Relaxed structures from a DFT study of a Si vacancy near the interface of SiO2 on 4H-SiC(1-100)

They can include metastable forms and reference structures, such as a clean host or a free molecule. Learned potentials proposed many of the starting structures, and made any amorphous part.

A periodic cell (C80H4O69Si111, charge -3, net moment 1 μB), relaxed in r2SCAN:
264
Lattice="12.3112 0 0 0 10.0772 0 -0.1149 0.7693 25.09" pbc="T T T"
C 4.62 7.192 0.145
Si 7.638 5.162 0.207
Si 4.543 5.271 0.163
C 7.768 7.069 0.207
C 1.498 7.182 0.238
H 3.049 10.035 0.175
Si 10.748 5.141 0.337
Si 1.49 5.281 0.315
C 10.747 7.036 0.366
C 6.088 4.575 1.045
Si 6.102 2.692 1.149
Si 3.029 2.791 1.125
C 9.161 4.541 1.131
C 12.287 4.536 1.124
C 3.068 4.684 1.146
Si 3.066 7.757 1.145
Si 6.169 7.77 1.067
Si -0.001 2.659 1.156
Si 9.199 2.698 1.239
Si 9.225 7.757 1.206
Si 12.285 7.755 1.195
C 3.055 9.625 1.193
C 12.238 9.633 1.189
C 6.176 9.654 1.164
C 9.201 9.653 1.184
Si 1.51 0.204 2.044
Si 4.594 0.207 2.035
C 1.537 2.075 2.01
C 4.559 2.103 2.002
Si 7.673 0.192 2.102
Si 10.738 0.19 2.109
C 7.642 2.086 2.071
C 10.754 2.082 2.072
Si 6.105 5.213 2.892
Si 9.202 5.208 2.935
C 3.066 7.135 2.908
C 6.155 7.117 2.853
C 9.214 7.109 2.947
C 12.287 7.101 2.933
Si 0.023 5.185 2.973
Si 3.01 5.231 2.969
C 1.522 4.578 3.699
Si 4.563 2.725 3.811
Si 7.659 2.71 3.842
Si 10.765 2.717 3.848
Si 1.521 2.788 3.826
C 4.591 4.604 3.803
C 7.652 4.596 3.798
C 10.739 4.594 3.814
Si 1.52 7.725 3.821
Si 4.598 7.746 3.793
Si 7.671 7.733 3.817
Si 10.764 7.726 3.845
C 1.506 9.641 3.81
C 4.6 9.641 3.807
C 7.675 9.624 3.85
C 10.745 9.621 3.857
Si -0.015 0.202 4.729
Si 3.044 0.203 4.706
Si 6.125 0.19 4.714
Si 9.215 0.185 4.74
C -0.018 2.093 4.714
C 3.047 2.092 4.701
C 6.118 2.082 4.694
C 9.208 2.081 4.72
Si 4.545 5.21 5.612
Si 7.662 5.218 5.594
Si 10.787 5.208 5.626
C 4.61 7.122 5.573
C 7.672 7.115 5.589
C 10.743 7.113 5.61
C 1.517 7.315 5.606
Si 6.119 2.716 6.466
Si 9.22 2.717 6.499
Si -0.023 2.786 6.484
Si 3.037 2.788 6.468
C 6.14 4.598 6.459
C 9.188 4.601 6.475
Si -0.028 7.715 6.502
Si 3.066 7.718 6.481
Si 6.133 7.738 6.466
Si 9.215 7.736 6.483
C 3.059 9.635 6.487
C 6.138 9.627 6.485
C 9.213 9.625 6.508
C 12.276 9.632 6.505
C 3.175 4.579 6.569
C 12.149 4.574 6.579
C 4.596 2.065 7.334
C 1.499 2.088 7.358
C 7.667 2.079 7.359
C 10.745 2.072 7.407
Si 1.509 10.278 7.361
Si 4.593 10.268 7.353
Si 7.675 10.266 7.368
Si 10.752 10.273 7.394
Si 3.053 5.208 8.227
Si 6.116 5.213 8.229
Si 12.267 5.208 8.232
C 6.147 7.112 8.249
Si 9.222 5.216 8.257
C -0.038 7.116 8.301
C 3.069 7.117 8.282
C 9.214 7.117 8.273
Si 1.49 2.711 9.107
Si 4.595 2.716 9.069
Si 7.666 2.708 9.12
C 7.659 4.594 9.111
Si 1.516 7.736 9.138
Si 4.619 7.724 9.137
Si 7.678 7.741 9.144
C 4.602 9.61 9.132
Si 10.752 2.724 9.177
C 1.492 4.588 9.157
C 4.619 4.598 9.207
Si 10.74 7.74 9.177
C 1.504 9.628 9.157
C 7.682 9.628 9.152
C 10.756 9.631 9.185
C 10.72 4.609 9.254
C 3.055 2.046 9.917
C 6.113 2.068 9.97
C 9.195 2.077 10.035
Si 3.061 10.229 9.995
Si 6.13 10.263 9.991
Si 9.22 10.274 10.041
C -0.012 2.097 10.113
Si -0.02 10.273 10.07
Si 1.488 5.231 10.897
Si 7.654 5.229 10.851
C 1.521 7.124 10.938
C 4.668 7.11 10.944
C 7.683 7.131 10.947
Si 4.655 5.213 10.981
Si 10.713 5.251 11.023
C 10.714 7.147 11.007
Si 3.036 2.701 11.6
Si 6.073 2.678 11.71
Si 9.21 2.689 11.795
C 3.034 4.586 11.759
C 9.124 4.567 11.808
Si 3.11 7.692 11.772
Si -0.025 7.758 11.805
Si 6.174 7.796 11.829
C 3.075 9.566 11.799
C 6.141 9.672 11.773
C 9.221 9.69 11.846
Si -0.013 2.754 11.912
C 6.215 4.549 11.887
C -0.041 4.648 11.938
Si 9.182 7.812 11.872
C -0.019 9.623 11.886
C 1.613 2.049 12.647
C 4.518 2.089 12.596
C 7.605 2.114 12.646
Si 4.591 10.275 12.647
C 10.738 2.086 12.72
Si 1.568 10.224 12.671
Si 7.651 10.327 12.673
Si 10.764 10.292 12.777
O 8.7 4.931 13.192
O 3.274 6.926 13.244
O -0.062 7.107 13.324
Si 2.985 5.331 13.447
Si 7.155 4.434 13.531
O 6.382 7.491 13.474
O 8.981 7.561 13.52
Si 0.09 5.504 13.601
H 10.672 2.475 13.745
O 7.309 2.823 13.912
O 2.12 2.512 13.961
Si 3.762 2.774 14.113
H 4.623 9.825 14.058
O 1.563 5.245 14.215
O 1.709 9.732 14.223
O 7.614 9.719 14.2
O 3.996 4.402 14.345
Si 7.658 8.089 14.328
O 10.819 9.837 14.371
O 11.386 5.098 14.805
O 6.656 5.107 14.891
O 4.192 2.081 15.494
O 2.785 7.754 15.743
Si 1.751 9.01 15.651
O 7.652 7.81 15.934
Si 11.183 9.416 15.885
O 0.232 8.525 15.976
Si 11.319 4.689 16.357
Si 6.096 5.165 16.39
O 11.008 3.1 16.459
O 5.068 6.422 16.461
O 9.96 8.676 16.613
O 11.506 0.617 16.813
Si 3.979 7.54 16.826
O 2.267 10.105 16.751
Si 4.175 2.85 16.91
O 5.463 3.797 16.983
O 2.933 3.873 17.087
O 10.094 5.451 17.073
O 4.615 9.041 17.098
O 0.421 4.938 17.156
Si 8.505 8.352 17.234
O 7.384 5.283 17.319
Si 11.688 2.04 17.473
O 0.927 2.431 17.717
Si 3.572 10.162 17.719
Si 1.516 3.939 17.84
O 4.148 1.588 17.94
Si 8.786 5.538 18.021
O 7.778 9.642 17.961
O 3.242 7.116 18.213
O 8.68 7.15 18.351
O 11.026 2.159 18.936
O 8.905 4.363 19.154
O 3.171 9.604 19.191
O 1.808 4.344 19.373
Si 8.026 10.202 19.501
Si 3.332 8.024 19.557
O 9.603 9.799 19.611
O 7.896 1.789 19.781
O 4.825 7.792 20.114
Si 8.562 3.255 20.327
O 11.702 8.167 20.342
Si 11.285 2.171 20.539
O 2.089 7.605 20.469
O 7.02 9.313 20.465
Si 10.678 9.38 20.748
Si 1.218 4.352 20.884
O 11.547 0.649 21.032
O 0.205 3.094 21.008
O 9.907 2.795 21.108
O 0.388 5.746 21.052
Si 0.615 7.354 21.085
Si 6.103 8.069 21.07
O 6.909 6.666 21.225
O 7.777 4.189 21.426
O 2.455 4.156 21.931
O 9.671 8.99 21.934
Si 7.799 5.661 22.165
O 9.233 6.457 22.286
O 5.468 8.351 22.509
O 0.622 7.92 22.573
Si 9.373 7.899 23.068
O 2.937 8.976 23.108
Si 2.77 4.525 23.495
Si 4.472 8.934 23.633
O 4.134 5.426 23.709
O 7.338 5.477 23.708
Si 1.411 8.799 23.672
O 0.762 10.308 23.675
O 4.984 10.496 23.728
O 7.654 0.895 23.859
O 10.492 0.87 23.883
O 1.485 5.451 23.871
O 7.988 8.225 23.884
H 10.607 5.537 24
O 10.649 8.137 24.032
O 2.876 3.266 24.543
Si 11.982 1.038 24.579
Si 6.181 1.116 24.572
Si 9.076 1.206 24.619
O -0.101 2.656 24.75
O 5.974 2.726 24.746
O 9.08 2.828 24.817

A periodic cell (C80H4O69Si111, charge +2), relaxed in r2SCAN:
264
Lattice="12.3112 0 0 0 10.0772 0 -0.1149 0.7693 25.09" pbc="T T T"
C 4.631 7.208 0.15
Si 7.656 5.181 0.182
Si 4.554 5.298 0.173
C 7.791 7.084 0.205
C 1.514 7.202 0.24
H 3.046 10.063 0.174
Si 1.501 5.316 0.335
Si 10.799 5.162 0.395
C 10.772 7.052 0.381
Si 6.191 7.788 1.04
Si 6.123 2.706 1.126
Si 3.049 2.799 1.137
C 6.104 4.59 1.052
Si 3.084 7.792 1.103
Si 0.012 2.674 1.194
Si 9.211 2.71 1.23
C 9.192 4.555 1.152
C 3.049 4.691 1.212
Si -0.002 7.786 1.174
Si 9.241 7.773 1.196
C 3.062 9.661 1.197
C 6.192 9.671 1.153
C 9.219 9.667 1.181
C 12.264 9.664 1.205
C 0.04 4.564 1.264
Si 4.621 0.222 2.006
C 4.578 2.119 2.003
Si 1.522 0.216 2.054
Si 7.688 0.201 2.08
Si 10.745 0.196 2.095
C 1.551 2.13 2.086
C 7.656 2.099 2.068
C 10.766 2.092 2.091
C 6.177 7.129 2.85
Si 6.151 5.232 2.856
Si 9.208 5.228 2.928
Si 3.121 5.3 2.94
C -0.004 7.13 2.948
C 3.093 7.165 2.901
Si 0.021 5.253 3.025
C 9.236 7.118 2.958
Si 4.601 2.715 3.784
Si 7.669 2.711 3.822
Si 10.752 2.702 3.841
C 4.622 4.612 3.795
C 7.672 4.601 3.807
Si 1.545 7.735 3.795
Si 7.686 7.747 3.809
Si 10.77 7.738 3.835
Si 4.638 7.781 3.767
C 1.523 9.626 3.839
C 7.687 9.633 3.844
C 4.618 9.659 3.796
Si 1.555 2.749 3.87
C 10.78 4.587 3.87
C 10.756 9.628 3.865
C 1.582 4.71 4.066
Si -0.009 0.17 4.725
Si 3.072 0.184 4.69
Si 6.143 0.198 4.702
Si 9.215 0.182 4.733
C -0.013 2.112 4.731
C 3.071 2.079 4.692
C 6.129 2.091 4.688
C 9.213 2.081 4.724
C 1.917 5.381 5.38
Si 4.624 5.268 5.534
C 1.622 6.888 5.55
Si 7.65 5.234 5.579
Si 10.687 5.202 5.628
C 4.63 7.143 5.559
C 7.684 7.121 5.59
C 10.776 7.076 5.619
C 2.891 4.704 6.332
Si 3.011 2.744 6.42
Si 12.23 2.635 6.506
Si 6.111 2.706 6.452
Si 9.183 2.686 6.496
C 6.099 4.596 6.462
C 9.182 4.576 6.507
Si 0.01 7.652 6.485
Si 3.094 7.725 6.483
Si 9.213 7.734 6.505
Si 6.152 7.761 6.477
C 0.001 9.569 6.482
C 3.039 9.618 6.462
C 6.131 9.647 6.477
C 9.219 9.621 6.502
C 1.479 2.112 7.344
C 4.548 2.113 7.303
Si 4.579 10.271 7.347
C 7.645 2.077 7.356
C 10.728 2.067 7.408
Si 1.509 10.247 7.368
Si 10.756 10.218 7.397
Si 7.667 10.261 7.378
Si 6.095 5.233 8.23
Si 3.002 5.264 8.222
C 6.134 7.123 8.239
Si 9.167 5.224 8.282
C 3.054 7.136 8.263
C 9.198 7.112 8.271
C 12.269 7.084 8.269
Si 12.198 5.218 8.352
Si 1.469 2.687 9.136
Si 4.563 2.712 9.069
Si 7.638 2.705 9.13
C 1.458 4.577 9.095
C 4.552 4.603 9.109
C 7.62 4.593 9.098
Si 4.618 7.744 9.146
C 1.487 9.632 9.145
C 4.582 9.627 9.11
C 7.668 9.633 9.144
Si 10.726 2.689 9.211
C 10.684 4.584 9.218
Si 1.511 7.745 9.155
Si 7.659 7.749 9.162
Si 10.708 7.738 9.191
C 10.751 9.624 9.175
C 3.03 2.047 9.907
C 6.079 2.075 9.947
C 9.172 2.071 10.027
Si 3.049 10.227 10.014
Si 6.112 10.268 9.997
C -0.032 2.093 10.109
Si -0.034 10.264 10.097
Si 9.2 10.265 10.057
Si 1.454 5.24 10.916
Si 7.616 5.235 10.851
C 1.5 7.126 10.918
C 4.648 7.116 10.918
C 7.664 7.131 10.936
Si 4.613 5.224 10.959
Si 10.692 5.256 11.046
C 10.697 7.144 10.989
Si 3.015 2.694 11.616
Si 6.039 2.675 11.711
C 3.004 4.586 11.719
Si 9.187 2.68 11.809
C 6.169 4.549 11.837
C 9.09 4.557 11.777
Si 3.096 7.7 11.773
Si -0.047 7.765 11.814
Si 6.157 7.802 11.838
C 3.057 9.568 11.787
C 6.12 9.675 11.757
C 9.207 9.69 11.839
Si -0.033 2.749 11.943
C 12.245 4.646 11.922
Si 9.155 7.816 11.885
C -0.033 9.624 11.883
C 4.492 2.086 12.585
C 7.576 2.114 12.626
C 1.593 2.044 12.654
C 10.715 2.084 12.723
Si 1.555 10.214 12.704
Si 4.575 10.274 12.657
Si 7.628 10.325 12.679
Si 10.745 10.286 12.809
O 8.657 4.944 13.138
O 3.264 6.923 13.217
O 12.224 7.1 13.307
Si 2.972 5.333 13.446
Si 7.113 4.45 13.525
O 6.367 7.493 13.458
O 8.956 7.555 13.508
Si 0.061 5.505 13.63
H 10.65 2.475 13.75
O 2.107 2.522 13.947
O 7.266 2.834 13.872
Si 3.752 2.769 14.134
H 4.61 9.812 14.058
O 1.547 5.239 14.184
O 1.723 9.697 14.222
O 7.592 9.713 14.187
O 3.994 4.399 14.296
Si 7.638 8.084 14.349
O 10.813 9.813 14.367
O 11.36 5.082 14.803
O 6.605 5.13 14.853
O 4.2 2.075 15.489
O 2.792 7.723 15.742
Si 1.758 8.981 15.679
O 7.636 7.807 15.935
Si 11.181 9.397 15.906
O 0.229 8.504 15.955
Si 11.336 4.678 16.38
Si 6.11 5.154 16.396
O 11.02 3.091 16.454
O 5.078 6.401 16.474
O 9.944 8.659 16.601
O 11.515 0.609 16.799
Si 3.986 7.516 16.842
O 2.277 10.084 16.757
Si 4.202 2.83 16.93
O 5.495 3.771 16.962
O 2.963 3.858 17.088
O 0.464 4.928 17.117
O 10.143 5.461 17.115
O 4.621 9.017 17.095
O 7.452 5.245 17.235
Si 8.495 8.344 17.25
Si 11.702 2.029 17.471
O 0.942 2.421 17.706
Si 3.587 10.138 17.731
Si 1.539 3.925 17.831
O 4.172 1.562 17.937
Si 8.804 5.527 18.023
O 7.774 9.638 17.961
O 3.249 7.094 18.228
O 8.656 7.136 18.353
O 11.041 2.143 18.934
O 8.89 4.366 19.169
O 3.194 9.583 19.203
O 1.807 4.337 19.371
Si 8.027 10.205 19.496
Si 3.346 8.004 19.569
O 9.601 9.787 19.614
O 7.899 1.784 19.787
O 4.832 7.759 20.154
Si 8.57 3.24 20.326
O 11.708 8.155 20.344
Si 11.291 2.157 20.535
O 2.106 7.595 20.498
O 7.029 9.314 20.474
Si 10.688 9.374 20.732
Si 1.205 4.339 20.869
O 0.209 3.078 21.028
O 11.552 10.715 21.048
O 9.915 2.78 21.111
O 0.394 5.736 21.08
Si 0.621 7.342 21.07
Si 6.133 8.061 21.057
O 6.971 6.678 21.248
O 7.801 4.169 21.459
O 9.698 8.977 21.947
O 2.433 4.152 21.957
Si 7.828 5.64 22.163
O 9.271 6.413 22.389
O 5.521 8.336 22.531
O 0.623 7.91 22.58
Si 9.4 7.894 23.067
O 2.955 8.973 23.116
Si 2.734 4.51 23.496
Si 1.421 8.807 23.63
Si 4.498 8.938 23.592
O 7.331 5.47 23.724
O 0.803 10.329 23.703
O 4.985 10.504 23.735
O 4.084 5.425 23.777
O 7.674 0.917 23.859
O 10.53 0.894 23.9
O 1.451 5.417 23.945
O 8.028 8.263 23.914
H 10.797 5.476 24.09
O 10.674 8.129 24.058
Si 6.194 1.131 24.538
Si 12.016 1.068 24.568
Si 9.098 1.224 24.592
O 2.86 3.272 24.592
O 5.978 2.741 24.743
O -0.058 2.686 24.805
O 9.11 2.845 24.823

A periodic cell (C80H4O69Si111, charge +2), relaxed in r2SCAN:
264
Lattice="12.3112 0 0 0 10.0772 0 -0.1149 0.7693 25.09" pbc="T T T"
Si 7.625 5.171 0.178
Si 4.521 5.287 0.21
C 7.768 7.074 0.211
C 4.602 7.195 0.181
H 3.034 10.018 0.18
C 1.493 7.182 0.258
Si 10.774 5.146 0.396
Si 1.48 5.295 0.354
C 10.753 7.036 0.408
Si 6.101 2.696 1.13
Si 3.034 2.793 1.142
C 9.158 4.545 1.133
C 6.078 4.58 1.062
Si 3.052 7.767 1.132
Si 6.169 7.779 1.052
Si 9.185 2.701 1.218
Si 12.297 2.658 1.177
Si 9.216 7.764 1.203
Si 12.3 7.767 1.2
C 3.043 9.636 1.212
C 12.243 9.644 1.208
C 6.171 9.66 1.158
C 9.196 9.657 1.177
C 0.016 4.545 1.261
C 3.016 4.683 1.257
Si 1.501 0.205 2.036
Si 4.603 0.209 2.013
C 4.557 2.104 2.009
Si 7.668 0.195 2.08
Si 10.72 0.19 2.088
C 1.531 2.107 2.059
C 7.636 2.09 2.064
C 10.743 2.082 2.075
Si 6.12 5.22 2.869
Si 9.177 5.215 2.91
C 6.152 7.12 2.86
Si 3.046 5.247 3.024
Si 12.29 5.195 3.034
C -0.001 7.099 3.004
C 3.047 7.136 2.965
C 9.216 7.111 2.959
Si 1.514 2.666 3.843
Si 4.586 2.707 3.789
Si 7.653 2.709 3.818
Si 10.73 2.7 3.826
C 4.598 4.596 3.806
C 7.647 4.597 3.801
C 10.719 4.587 3.819
Si 7.668 7.743 3.809
Si 10.745 7.742 3.837
Si 1.527 7.807 3.806
Si 4.618 7.762 3.778
C 4.6 9.644 3.802
C 7.671 9.628 3.843
C 1.504 9.658 3.836
C 10.736 9.623 3.853
C 1.511 4.628 4.102
Si 3.065 0.192 4.69
Si 6.131 0.192 4.702
Si 9.199 0.187 4.729
Si 12.268 0.189 4.713
C 3.052 2.077 4.697
C 6.115 2.083 4.687
C 9.199 2.081 4.713
C 12.276 2.075 4.708
C 1.506 4.754 5.617
Si 4.535 5.222 5.551
Si 7.659 5.231 5.574
Si 10.792 5.217 5.566
C 4.56 7.121 5.563
C 7.667 7.124 5.588
C 10.785 7.111 5.606
Si 6.121 2.713 6.448
C 0.176 4.623 6.37
C 2.831 4.625 6.37
Si -0.016 2.666 6.473
Si 3.019 2.664 6.461
Si 9.207 2.714 6.481
C 6.082 4.602 6.451
C 9.243 4.604 6.471
Si 3.067 7.795 6.48
Si 6.128 7.753 6.48
Si 9.206 7.751 6.5
Si 12.245 7.801 6.528
C -0.023 9.65 6.491
C 6.123 9.639 6.474
C 9.216 9.638 6.498
C 3.035 9.651 6.469
C 4.574 2.101 7.315
C 7.661 2.091 7.341
C 1.495 2.073 7.366
C 10.759 2.111 7.383
Si 1.506 10.266 7.395
Si 4.591 10.27 7.357
Si 7.668 10.272 7.371
Si 10.741 10.277 7.401
Si 0.006 5.22 8.246
Si 2.989 5.218 8.246
Si 6.108 5.23 8.22
C 3.024 7.114 8.224
C 6.136 7.122 8.234
Si 9.213 5.233 8.252
C -0.014 7.115 8.256
C 9.21 7.126 8.26
Si 1.483 2.694 9.149
Si 4.58 2.714 9.08
Si 7.658 2.717 9.117
C 4.571 4.603 9.112
C 7.65 4.604 9.072
Si 4.617 7.739 9.129
C 4.585 9.622 9.11
C 7.676 9.642 9.136
Si 10.756 2.722 9.186
C 1.485 4.584 9.159
C 10.755 4.613 9.158
Si 1.51 7.752 9.165
Si 7.67 7.757 9.152
Si 10.721 7.756 9.181
C 1.498 9.632 9.157
C 10.758 9.644 9.167
C 3.048 2.05 9.915
C 6.1 2.08 9.944
C 9.197 2.089 10.006
Si 3.058 10.232 10.022
Si 6.123 10.272 9.994
Si 9.212 10.281 10.049
C -0.02 2.101 10.111
Si -0.028 10.276 10.1
Si 7.64 5.241 10.828
Si 1.478 5.238 10.934
C 1.514 7.129 10.926
C 4.65 7.119 10.905
C 7.676 7.138 10.923
Si 4.628 5.226 10.963
Si 10.729 5.263 11.001
C 10.714 7.156 10.976
Si 3.033 2.702 11.624
Si 6.058 2.683 11.709
C 3.03 4.592 11.74
C 9.119 4.565 11.74
Si 9.208 2.69 11.789
C 6.195 4.557 11.825
Si 3.107 7.705 11.777
Si -0.035 7.772 11.814
Si 6.169 7.808 11.825
C 3.071 9.573 11.793
C 6.131 9.681 11.752
C 9.218 9.7 11.83
Si -0.02 2.759 11.944
C -0.051 4.654 11.927
Si 9.168 7.823 11.874
C -0.023 9.632 11.884
C 4.512 2.094 12.59
C 7.599 2.124 12.614
C 1.608 2.051 12.657
C 10.726 2.092 12.718
Si 1.566 10.221 12.707
Si 4.59 10.281 12.659
Si 7.643 10.334 12.671
Si 10.755 10.294 12.806
O 8.693 4.962 13.107
O 3.289 6.931 13.221
O 12.226 7.108 13.307
O 6.377 7.5 13.446
Si 7.151 4.466 13.507
Si 2.993 5.341 13.458
O 8.965 7.567 13.498
Si 0.07 5.513 13.63
H 10.65 2.486 13.743
O 2.122 2.531 13.949
O 7.305 2.852 13.86
Si 3.768 2.777 14.138
H 4.629 9.816 14.059
O 1.56 5.256 14.183
O 1.732 9.699 14.224
O 7.601 9.723 14.179
O 4.008 4.405 14.318
Si 7.647 8.093 14.34
O 10.818 9.819 14.365
O 6.636 5.142 14.838
O 11.377 5.091 14.811
O 4.208 2.07 15.49
Si 1.764 8.983 15.681
O 2.796 7.723 15.75
O 7.643 7.819 15.928
Si 11.186 9.404 15.904
O 0.234 8.508 15.955
Si 11.351 4.685 16.386
Si 6.125 5.157 16.377
O 11.033 3.099 16.46
O 5.087 6.401 16.46
O 9.947 8.674 16.604
O 11.528 0.616 16.792
Si 3.996 7.514 16.842
O 2.288 10.088 16.756
Si 4.218 2.829 16.928
O 5.512 3.771 16.941
O 2.979 3.855 17.097
O 0.48 4.931 17.125
O 10.158 5.465 17.123
O 4.631 9.015 17.094
O 7.463 5.252 17.224
Si 8.497 8.351 17.248
Si 11.712 2.032 17.473
O 0.951 2.422 17.716
Si 3.599 10.139 17.728
Si 1.554 3.924 17.837
O 4.191 1.56 17.937
Si 8.811 5.532 18.02
O 7.77 9.637 17.971
O 3.27 7.09 18.234
O 8.66 7.14 18.348
O 11.044 2.132 18.934
O 8.886 4.37 19.167
O 3.2 9.584 19.2
O 1.822 4.334 19.378
Si 8.017 10.207 19.506
Si 3.345 8.006 19.571
O 9.589 9.785 19.634
O 7.893 1.787 19.791
O 4.821 7.765 20.182
Si 8.567 3.244 20.323
O 11.703 8.156 20.349
Si 11.29 2.156 20.535
O 2.096 7.603 20.493
O 7.016 9.323 20.491
Si 10.682 9.373 20.744
Si 1.206 4.336 20.869
O 0.211 3.073 21.024
O 9.915 2.786 21.107
O 0.39 5.731 21.07
Si 0.615 7.337 21.068
Si 6.126 8.067 21.078
O 11.544 10.715 21.059
O 6.974 6.688 21.253
O 7.798 4.173 21.458
O 2.427 4.154 21.965
O 9.705 8.966 21.965
Si 7.817 5.64 22.168
O 9.263 6.404 22.414
O 0.611 7.884 22.587
O 5.516 8.323 22.561
Si 9.402 7.887 23.087
O 2.937 8.945 23.131
Si 2.72 4.508 23.506
Si 1.402 8.782 23.64
Si 4.477 8.919 23.612
O 7.295 5.468 23.719
O 0.783 10.303 23.707
O 4.058 5.43 23.806
O 4.953 10.49 23.75
O 7.644 0.904 23.858
O 10.504 0.875 23.899
O 8.027 8.262 23.928
O 1.432 5.405 23.959
H 10.788 5.476 24.088
O 10.676 8.124 24.084
Si 6.167 1.121 24.543
Si 11.991 1.043 24.563
Si 9.071 1.209 24.588
O 2.851 3.268 24.598
O 5.952 2.73 24.747
O -0.078 2.661 24.794
O 9.084 2.83 24.812
